First-principles data

We ran rev-vdW-DF2 on SnZnS2 (tin zinc sulfide) (R3m) (fixed SnZnSe2 cell) and found that its mean nearest-neighbour distance is 2.522 angstrom and its ⟨d_NN⟩ (S site, 3-fold coordination) is 2.525 angstrom.
We ran r2SCAN meta-GGA on BaSrTi2O6 (Fm-3m) (+1.5% biaxial strain in the (001) plane, other dimensions held) and found that its mean nearest-neighbour distance is 2.159 angstrom, its smallest first-neighbour distance of strontium is 2.819 angstrom and its longest center-to-vertex distance in the Sr coordination polyhedron is 2.840 angstrom.
We ran DFT (PBE) on WCrO4 (tungsten chromium oxide) (Cmmm) (uniaxial ε_[001] = +1.5%, ε_⊥ = 0) and found that its mean nearest-neighbour distance is 1.966 angstrom, its smallest first-neighbour distance of oxygen is 1.933 angstrom and its longest center-to-vertex distance in the O coordination polyhedron is 2.022 angstrom.
When a sheet of MoSeTe (+0.75% uniaxial strain in its plane, at right angles to a shortest lattice vector) is calculated with DFT (PBE), the mean nearest-neighbour distance is 2.614 angstrom, the vertical height h between the lowest and highest atoms is 3.476 angstrom, the smallest first-neighbour distance of molybdenum is 2.560 angstrom, the longest center-to-vertex distance in the Mo coordination polyhedron is 2.729 angstrom and the in-plane transverse strain is -0.165 %.
When As2GaAlN4 (P3m1) (on the lattice of In2GaAlN4) is calculated with DFT (PBE), the mean nearest-neighbour distance is 1.984 angstrom and the ⟨d_NN⟩ (As site, 4-fold coordination) is 2.180 angstrom.
When Al2AsN (P4/mmm) (-4.5% uniaxial strain along [100], other dimensions held) is calculated with DFT-LDA, the mean nearest-neighbour distance is 2.330 angstrom, the smallest first-neighbour distance of nitrogen is 2.330 angstrom and the longest center-to-vertex distance in the N coordination polyhedron is 2.347 angstrom.
When HfZr3O8 (P-4m2) (+3.6% shear strain between [110] and [001]) is calculated with DFT (PBEsol), the mean nearest-neighbour distance is 2.068 angstrom, the smallest first-neighbour distance of hafnium is 2.058 angstrom and the longest center-to-vertex distance in the Hf coordination polyhedron is 2.070 angstrom.
When boron nitride (P-6m2) (under biaxial strain of -2.4% in the (0001) plane, other dimensions fixed) is calculated with rev-vdW-DF2, the mean nearest-neighbour distance is 1.415 angstrom, the smallest first-neighbour distance of boron is 1.415 angstrom and the longest center-to-vertex distance in the B coordination polyhedron is 1.415 angstrom.
When In2GaAs2Sb (P3m1) (shear strain of +3.6% between the [1-100] and [0001] directions) is calculated with DFT (PBEsol), the mean nearest-neighbour distance is 2.583 angstrom, the smallest first-neighbour distance of arsenic is 2.469 angstrom and the longest center-to-vertex distance in the As coordination polyhedron is 2.644 angstrom.
We ran DFT (PBE) on TiPtGe (titanium platinum germanide) (F-43m) (fixed HfPtGe cell) and found that its mean nearest-neighbour distance is 2.672 angstrom and its ⟨d_NN⟩ (Ti site, 4-fold coordination) is 2.672 angstrom.
When Zr2Mo2InTe8 (Imm2) (+1% biaxial strain in the (001) plane, other dimensions held) is calculated with DFT (PBE), the mean nearest-neighbour distance is 2.773 angstrom, the smallest first-neighbour distance of molybdenum is 2.699 angstrom and the longest center-to-vertex distance in the Mo coordination polyhedron is 3.303 angstrom.
When CuGaBr4 (copper gallium bromide) (P2/m) (fixed CuGaCl4 cell) is calculated with PBE+D3(BJ), the mean nearest-neighbour distance is 2.522 angstrom and the ⟨d_NN⟩ (Br site, 3-fold coordination) is 2.543 angstrom.
When GeSi2C2Sn (P3m1) (+2.25% biaxial strain in the (0001) plane, other dimensions held) is calculated with DFT (PBEsol), the mean nearest-neighbour distance is 2.111 angstrom, the smallest first-neighbour distance of carbon is 1.898 angstrom and the longest center-to-vertex distance in the C coordination polyhedron is 2.217 angstrom.
We ran r2SCAN meta-GGA on Cd3ZnS4 (cadmium zinc sulfide) (Pm) (fixed Cd3ZnSe4 cell) and found that its mean nearest-neighbour distance is 2.548 angstrom and its ⟨d_NN⟩ (S site, 4-fold coordination) is 2.609 angstrom.
We ran DFT (PBEsol) on Fe3Ni3AlSb (Amm2) (+1.5% biaxial strain in the (001) plane, other dimensions held) and found that its mean nearest-neighbour distance is 2.492 angstrom, its smallest first-neighbour distance of aluminum is 2.555 angstrom and its longest center-to-vertex distance in the Al coordination polyhedron is 2.639 angstrom.
When GeSi2N4 (Imma) (uniaxial ε_[100] = +2.4%, ε_⊥ = 0) is calculated with DFT (PBEsol), the mean nearest-neighbour distance is 1.842 angstrom, the smallest first-neighbour distance of silicon is 1.803 angstrom and the longest center-to-vertex distance in the Si coordination polyhedron is 1.937 angstrom.
We ran DFT (PBE) on Ni3In2Sb2 (nickel indium antimonide) (C2/m) (shear strain of +3% between the [100] and [010] directions) and found that its mean nearest-neighbour distance is 2.615 angstrom, its smallest first-neighbour distance of nickel is 2.609 angstrom and its longest center-to-vertex distance in the Ni coordination polyhedron is 2.791 angstrom.
We ran DFT (PBEsol) on intermetallic Li3Ag (Fm-3m) (under biaxial strain of +2.4% in the (001) plane, other dimensions fixed) and found that its mean nearest-neighbour distance is 2.802 angstrom, its smallest first-neighbour distance of silver is 2.802 angstrom and its longest center-to-vertex distance in the Ag coordination polyhedron is 2.802 angstrom.
We ran DFT-LDA on Ru3AgS3 (ruthenium silver sulfide) (P63/m) (fixed Mo3AgS3 cell) and found that its mean nearest-neighbour distance is 2.407 angstrom and its ⟨d_NN⟩ (Ru site, 11-fold coordination) is 2.598 angstrom.
We ran DFT (PBEsol) on InGaAl2N4 (indium gallium aluminum nitride) (P-42m) (shear strain of +2.25% between the [110] and [001] directions) and found that its mean nearest-neighbour distance is 1.939 angstrom, its smallest first-neighbour distance of aluminum is 1.906 angstrom and its longest center-to-vertex distance in the Al coordination polyhedron is 1.920 angstrom.
When intermetallic MnFe2Ni9 (P-3m1) (uniaxial ε_[1-100] = +1.5%, ε_⊥ = 0) is calculated with DFT (PBEsol), the mean nearest-neighbour distance is 2.463 angstrom, the smallest first-neighbour distance of iron is 2.466 angstrom and the longest center-to-vertex distance in the Fe coordination polyhedron is 2.500 angstrom.
We ran DFT-LDA on Mg2Zn3O5 (magnesium zinc oxide) (Cm) (uniaxial ε_[100] = +1.5%, ε_⊥ = 0) and found that its mean nearest-neighbour distance is 1.957 angstrom, its smallest first-neighbour distance of zinc is 1.958 angstrom and its longest center-to-vertex distance in the Zn coordination polyhedron is 1.970 angstrom.
We ran r2SCAN meta-GGA on CdInS2Br (C2/m) (on the lattice of CdBiS2Br) and found that its mean nearest-neighbour distance is 2.597 angstrom and its ⟨d_NN⟩ (In site, 5-fold coordination) is 2.648 angstrom.
When PdNiSi2 (palladium nickel silicide) (Pmn21) (shear strain of +1.8% between the [001] and [100] directions) is calculated with DFT (PBE), the mean nearest-neighbour distance is 2.352 angstrom, the smallest first-neighbour distance of nickel is 2.349 angstrom and the longest center-to-vertex distance in the Ni coordination polyhedron is 2.850 angstrom.
When Ga2NP (R3m) (fixed Al2NP cell) is calculated with DFT (PBE), the mean nearest-neighbour distance is 2.058 angstrom and the Ga-site bond distance averaged over the first neighbor shell is 2.051 angstrom.
When Sr3Ti2SnO9 (P4/mmm) (-2.4% uniaxial strain along [001], other dimensions held) is calculated with DFT (PBEsol), the mean nearest-neighbour distance is 2.096 angstrom, the smallest first-neighbour distance of oxygen is 1.877 angstrom and the longest center-to-vertex distance in the O coordination polyhedron is 2.012 angstrom.
When SnGe3 (tin germanide) (R3m) (shear strain of +1.5% between the [0001] and [1-100] directions) is calculated with DFT (PBE), the mean nearest-neighbour distance is 2.546 angstrom, the smallest first-neighbour distance of germanium is 2.493 angstrom and the longest center-to-vertex distance in the Ge coordination polyhedron is 2.692 angstrom.
When Li7Mn4CoO12 (C2) (+2% biaxial strain in the (001) plane, other dimensions held) is calculated with DFT (PBEsol) (remark: not the ground state), the mean nearest-neighbour distance is 1.958 angstrom, the smallest first-neighbour distance of lithium is 2.013 angstrom and the longest center-to-vertex distance in the Li coordination polyhedron is 2.255 angstrom.
We ran DFT (PBEsol) on WC-type niobium(III) nitride (P-6m2) (shear strain of +1.5% between the [0001] and [1-100] directions) and found that its mean nearest-neighbour distance is 2.196 angstrom, its smallest first-neighbour distance of niobium is 2.196 angstrom and its longest center-to-vertex distance in the Nb coordination polyhedron is 2.229 angstrom.
When ZrOS (P213) is calculated with DFT (PBEsol) (remark: doubtful), the mean nearest-neighbour distance is 2.237 angstrom, the unit-cell edge length a is 5.668 angstrom and the ⟨d_NN⟩ (Zr site, 3-fold coordination) is 2.068 angstrom. When it is measured, a = 5.7 Å (cubic).
We ran rev-vdW-DF2 on Pb2OSe (P-4m2) (fixed Pb2OS cell) and found that its mean nearest-neighbour distance is 2.715 angstrom and its ⟨d_NN⟩ (Se site, 4-fold coordination) is 2.715 angstrom.
We ran DFT (PBEsol) on In2GaN3 (Pm) (+2.4% uniaxial strain along [010], other dimensions held) and found that its mean nearest-neighbour distance is 2.048 angstrom, its smallest first-neighbour distance of gallium is 1.966 angstrom and its longest center-to-vertex distance in the Ga coordination polyhedron is 2.040 angstrom.